Simulation summary

4H-SiC, Si-site Al (AlSi), 4H polytype, Si(h) site, q = -1, no phonon-carrier scattering, defect concentration 1×10²⁰ cm⁻³ / PBEsol (partly with r2SCAN force constants) + T-matrix and Boltzmann transport (remark: the same calculation in r2SCAN missed its lab check on dopants that give free carriers; the defect's scattering is probably a little low) / mean phonon-defect scattering rate (2 THz): 0.014 ns⁻¹ / mean phonon-defect scattering rate (3 THz): 0.068 ns⁻¹ / mean phonon-defect scattering rate (4 THz): 0.23 ns⁻¹ / mean phonon-defect scattering rate (6 THz): 2.1 ns⁻¹ / mean phonon-defect scattering rate (8 THz): 17 ns⁻¹ / mean phonon-defect scattering rate (12 THz): 18 ns⁻¹